When ScRhSn (Pnma, orthorhombic) is calculated with GGA-PBEsol, the volume per atom is 18.9 Å³/atom.
We ran GGA-PBEsol on TaNb2VN4 (Pmm2, orthorhombic) (P = 6 GPa) (remark: without LO-TO splitting) and found that its top zone-centre optical mode is 679 cm-1.
When Ga2Al2N3P (R3m, rhombohedral) ((0001) biaxial strain, ε = +1%) is calculated with GGA-PBEsol, the density of states N(E) averaged over approximately EF ± 0.2 eV is 0.098 states/eV per atom, the strain energy Es is 1.715 meV per atom and the avg. in-plane stress (+ = tension) is 2.386 GPa.
When Lu6Cu2ZnAg3 (I4mm, tetragonal) is calculated with HSE, the volume per atom is 21.7 Å³/atom.
When ZrBi2Sb (Cmc2_1, orthorhombic) is calculated with r²SCAN, the ΔHf is -0.28 eV per atom.
When W2Co3Al3 (P4mm, tetragonal) (in the Ti2Co3Al3 lattice) is calculated with r²SCAN, the average nearest-neighbour interatomic distance is 2.509 angstrom and the mean W-site bond distance (CN = 12) is 2.659 angstrom.
When CsAlS2 (C2/c, monoclinic) (-2.25% [010] uniaxial strain) is calculated with G0W0+BSE, the refractive index at 589 nm including excitonic effects is 1.917.
We ran SCAN+rVV10 on Sn3GeSi10 (R3m, rhombohedral) and found that its computed bandgap is 0.19 eV.
We ran WC on LaAu2Li2 (I4/mmm, tetragonal) and found that its density of states N(E) averaged over approximately EF ± 0.2 eV is 0.486 states/eV per atom.
When As2SO2 (C2, monoclinic) ((001) biaxial strain, ε = +4.5%) is calculated with r²SCAN+D3(BJ), the computed Eg^dir is 3.083 eV.
When CuCo7 (P-6m2, hexagonal) is calculated with SevenNet-l3i5 (machine-learned potential), the bulk modulus K is 172 GPa.
When BaSr2RuSb2O6 (P3m1, trigonal) ((0001) biaxial strain, ε = +2%) is calculated with r²SCAN, the out-of-plane strain ε⊥ for the (0001) orientation is -0.964 %.